{"formula": "Ti₃GeO₈", "sg": "P-4m2, #115", "xc": "a calculation of effective masses (r2SCAN on HSE06's structure, without spin-orbit coupling)", "energy of the next band above the CBM at the same k-point, relative to the CBM [eV]": 0.24, "minimum energy spacing between the highest and second-highest valence bands near the band edge [eV]": 0.31, "effective hole mass mh* along the direction of smallest mass [mₑ]": 1.41, "highest hole effective mass in any crystal direction [mₑ]": 3.03, "energy separation between the VBM and the opposite-spin valence band edge [eV]": 0.00, "splitting between the top two valence bands at the VBM [eV]": 0.41}
{"formula": "Hf3SnO8", "sg": "Immm", "xc": "r2SCAN", "energy of the next band above the CBM at the same k-point, relative to the CBM [eV]": 1.45, "minimum energy spacing between the highest and second-highest valence bands near the band edge [eV]": 0.44, "effective hole mass mh* along the direction of smallest mass [mₑ]": 1.82, "highest hole effective mass in any crystal direction [mₑ]": 2.12, "energy separation between the VBM and the opposite-spin valence band edge [eV]": 0.00, "splitting between the top two valence bands at the VBM [eV]": 0.46}
{"formula": "SnGeSeS", "sg": "Pmn21", "xc": "r2SCAN", "energy of the next band above the CBM at the same k-point, relative to the CBM [eV]": 1.88, "minimum energy spacing between the highest and second-highest valence bands near the band edge [eV]": 0.07, "effective hole mass mh* along the direction of smallest mass [mₑ]": 0.34, "highest hole effective mass in any crystal direction [mₑ]": 2.16, "energy separation between the VBM and the opposite-spin valence band edge [eV]": 0.00, "splitting between the top two valence bands at the VBM [eV]": 0.53}
{"formula": "zinc indium fluoride (Zn₃In₂F₈)", "sg": "C2/m, #12", "xc": "r2SCAN+rVV10", "energy of the next band above the CBM at the same k-point, relative to the CBM [eV]": 1.18, "minimum energy spacing between the highest and second-highest valence bands near the band edge [eV]": 1.15, "effective hole mass mh* along the direction of smallest mass [mₑ]": 1.19, "highest hole effective mass in any crystal direction [mₑ]": 5.84, "energy separation between the VBM and the opposite-spin valence band edge [eV]": 0.00, "splitting between the top two valence bands at the VBM [eV]": 1.81}